Zr2Pt9Al [P4/mmm] by r2SCAN => electric field gradient V_zz at Zr 0.16 ×10²¹ V/m², EFG asymmetry (Zr) 0.00, magnitude of the Zr quadrupole coupling constant 0.683 MHz, highest NQR transition frequency for Zr 0.205 MHz, electric field gradient V_zz at Al -0.08 ×10²¹ V/m², EFG asymmetry (Al) 0.00
C10H10BrNS [P-1] by r²SCAN+rVV10 => electric field gradient V_zz at N -3.42 ×10²¹ V/m², EFG asymmetry (N) 0.11, magnitude of the N quadrupole coupling constant 1.69 MHz, highest NQR transition frequency for N 1.32 MHz, electric field gradient V_zz at S 16.4 ×10²¹ V/m², EFG asymmetry (S) 0.49
wurtz-kesterite Ag2S4SiZn by r2SCAN => electric field gradient V_zz at Zn 1.47 ×10²¹ V/m², EFG asymmetry (Zn) 0.94, magnitude of the Zn quadrupole coupling constant 4.33 MHz, highest NQR transition frequency for Zn 1.16 MHz, electric field gradient V_zz at Si -0.25 ×10²¹ V/m², EFG asymmetry (Si) 0.55
SbSn2Sr [P4/mmm] by r²SCAN+rVV10 => electric field gradient V_zz at Sr 1.99 ×10²¹ V/m², EFG asymmetry (Sr) 0.00, magnitude of the Sr quadrupole coupling constant 14.7 MHz, highest NQR transition frequency for Sr 2.45 MHz, electric field gradient V_zz at Sn 12.8 ×10²¹ V/m², EFG asymmetry (Sn) 0.90
AgBF4 [Pnma] by r2SCAN => electric field gradient V_zz at Ag -2.05 ×10²¹ V/m², EFG asymmetry (Ag) 0.63, electric field gradient V_zz at B -0.15 ×10²¹ V/m², EFG asymmetry (B) 0.86, magnitude of the B quadrupole coupling constant 0.148 MHz, highest NQR transition frequency for B 0.082 MHz
AgTe2 [Pnnm] by r²SCAN+rVV10 => electric field gradient V_zz at Ag -1.09 ×10²¹ V/m², EFG asymmetry (Ag) 0.53, electric field gradient V_zz at Te 48.9 ×10²¹ V/m², EFG asymmetry (Te) 0.19
Ba4LaSn3O12 [Im-3m] by r2SCAN => electric field gradient V_zz at Ba 4.99 ×10²¹ V/m², EFG asymmetry (Ba) 0.00, magnitude of the Ba quadrupole coupling constant 28.5 MHz, highest NQR transition frequency for Ba 14.2 MHz, electric field gradient V_zz at La 0.00 ×10²¹ V/m², electric field gradient V_zz at Sn -19.5 ×10²¹ V/m²
CaLa3In12 [P4/mmm] by r2SCAN => electric field gradient V_zz at Ca -0.15 ×10²¹ V/m², EFG asymmetry (Ca) 0.00, magnitude of the Ca quadrupole coupling constant 0.152 MHz, highest NQR transition frequency for Ca 0.033 MHz
B2InLuO6 [R-3] by r2SCAN => electric field gradient V_zz at Lu -12.5 ×10²¹ V/m², EFG asymmetry (Lu) 0.00, magnitude of the Lu quadrupole coupling constant 1054 MHz, highest NQR transition frequency for Lu 226 MHz, electric field gradient V_zz at In -2.54 ×10²¹ V/m², EFG asymmetry (In) 0.00
C15H20Cl2NRh [P21/m] by r²SCAN+rVV10 => electric field gradient V_zz at Cl 15.5 ×10²¹ V/m², EFG asymmetry (Cl) 0.06, magnitude of the Cl quadrupole coupling constant 30.7 MHz, highest NQR transition frequency for Cl 15.3 MHz
As2CaO7V [P21/c] by r²SCAN+U => electric field gradient V_zz at Ca 3.30 ×10²¹ V/m², EFG asymmetry (Ca) 0.04, magnitude of the Ca quadrupole coupling constant 3.26 MHz, highest NQR transition frequency for Ca 0.698 MHz, electric field gradient V_zz at V 3.59 ×10²¹ V/m², EFG asymmetry (V) 0.76
PdCu2Al4 [I4/mmm] by r2SCAN => electric field gradient V_zz at Pd -4.39 ×10²¹ V/m², EFG asymmetry (Pd) 0.00, magnitude of the Pd quadrupole coupling constant 70.1 MHz, highest NQR transition frequency for Pd 21.0 MHz, electric field gradient V_zz at Cu -2.31 ×10²¹ V/m², EFG asymmetry (Cu) 0.13
AgPd14Te [Amm2] by r2SCAN => electric field gradient V_zz at Ag 6.25 ×10²¹ V/m², EFG asymmetry (Ag) 0.17, electric field gradient V_zz at Te 2.46 ×10²¹ V/m², EFG asymmetry (Te) 0.23
CuSn6Sr2 [Amm2] by r2SCAN => electric field gradient V_zz at Cu -2.44 ×10²¹ V/m², EFG asymmetry (Cu) 0.02, magnitude of the Cu quadrupole coupling constant 13.0 MHz, highest NQR transition frequency for Cu 6.49 MHz
C2CsO6Tl2 [P-1] by r2SCAN => electric field gradient V_zz at C 2.79 ×10²¹ V/m², EFG asymmetry (C) 0.40
I8Sr3Yb [Cm] by r²SCAN+rVV10 => electric field gradient V_zz at Yb 3.50 ×10²¹ V/m², EFG asymmetry (Yb) 0.58